1. single Mo adatom on Mo(110) with a 3:1 Mo:Cr mixed surface layer: transition-state theory on RPBE with PBEsol's prefactor (remark: not checked against measurements; the added element's arrangement is assumed; the prefactor is assumed, and may be tenfold off) rate constant kex(25 °C) per path for exchange with a surface atom 2.1e-19 s⁻¹, rate constant kex(100 °C) per path for exchange with a surface atom 3.6e-13 s⁻¹, rate constant kex(250 °C) per path for exchange with a surface atom 4.5e-06 s⁻¹, rate constant kex(400 °C) per path for exchange with a surface atom 0.038 s⁻¹
2. a single Mo adatom on Cu(100) with Zr in a quarter of its top layer: transition-state theory on RPBE (remark: not checked against measurements; the adatom is metastable, as it's lower once it enters or rearranges the surface; functionals disagree on its spin; the added element's arrangement is assumed; the prefactor is assumed, and may be tenfold off; only a scale, as the barrier is under 3 kT) rate constant kex(25 °C) per path for exchange with a surface atom 4.7e+12 s⁻¹, rate constant kex(100 °C) per path for exchange with a surface atom 6.3e+12 s⁻¹, rate constant kex(250 °C) per path for exchange with a surface atom 9.3e+12 s⁻¹, rate constant kex(400 °C) per path for exchange with a surface atom 1.2e+13 s⁻¹